Q: What does r2SCAN+D3(BJ) give for 1T-NbTe₂ (+1.5% axial strain in the [112̄0] direction)?
A: The mean transverse strain is -0.389 %.